CHCHCHCHC(ads) → CHCCHCHC(ads) + H(ads) on the W(110) surface by RPBE//rev-vdW-DF2 → energy barrier for the surface reaction from the adsorbed initial state 0.38 eV
electron-induced loss of a singly charged chlorine cation from gas-phase Si$_3$Cl$_8$ leaving neutral SiCl$_3$SiClSiCl$_3$ and 2 free electrons, parent molecule: octachlorotrisilane by PBE0-D3(BJ)//ωB97X-D3(BJ) (remark: not checked against measurements) → thermodynamic threshold energy at 0 K 17.35 eV
a-InGaZnO$_4$ (cooling rate 3 K/ps), In atom (neighbours O at 2.08, 2.22, 2.29, 2.38 and 2.39 Å; H at 1.79 Å; nearest metal Ga at 3.02 Å; 1.79 Å from the defect) at interstitial H (charge -1; as H on metal; nearest metals In at 1.8 Å, Ga at 2.1 Å, Ga at 2.6 Å, Ga at 2.8 Å and Ga at 2.8 Å) by r²SCAN (remark: such values missed their lab check, which had only other elements; a learned potential made the glass; usually not the lowest form at this charge; includes a lasting rearrangement of the glass) → ¹¹⁵In quadrupolar coupling constant C_Q -394 MHz, electric-field-gradient (EFG) asymmetry η 0.45
an antiparallel bilayer of PtS2 sliding from AbC AcB to AbC BaC stacking, at +2% biaxial strain, sites lettered from the bottom, anions in capitals by LDA (remark: not checked against measurements) → 2D elastic coefficient C11 for an individual layer 86.0 N/m, 2D elastic coefficient C12 for an individual layer 19.0 N/m
Rh(111) surface step *Rh(acac)2 + *O → *Rh(CH$_3$C(O)CHC(CH$_2$)O)(acac) + *OH, acac: acetylacetonate by harmonic transition-state theory on optB88-vdW//rev-vdW-DF2 (remark: the same calculation in rev-vdW-DF2 missed its lab check on barriers) → log10 of the forward rate constant in s⁻¹ at 200 °C, per site at unit coverages 3.8, log10 of the forward rate constant in s⁻¹ at 300 °C, per site at unit coverages 5.4, log10 of the forward rate constant in s⁻¹ at 400 °C, per site at unit coverages 6.6, log10 of the site-normalized backward rate constant in s⁻¹ at unit coverages, 300 °C 4.1
zinc-blende GaAs (F-43m), O on As's site next to interstitial H, charge 0 by r²SCAN → Bader charge of one Ga atom 6.2 Å from the defect center 0.67 e
bare Pt(111), reaction pyridine → C5H4N* + H* (by C-H scission), 1.07 nm² cell by r2SCAN+rVV10 (remark: not checked against measurements; its electronic state is in doubt) → ΔE$_{rxn}$ (separated reactants → adsorbed products) -2.01 eV
SiClF on a C54 TiSi$_2$(131) surface terminated by both Si and Ti atoms (indexed with a < b < c) by rev-vdW-DF2 (remark: some starts fell apart, so it may be short-lived) → nearest-neighbour F_ads–Ti_surf distance 2.21 Å, d$_{min}$(Si_ads-Si_surf) 2.33 Å, nearest-neighbour Si_ads–Ti_surf distance 2.74 Å, nearest-neighbour Cl_ads–Ti_surf distance 2.60 Å, internal F-Si bond length of the adsorbate 1.76 Å, internal Si-Cl bond length of the adsorbate 2.23 Å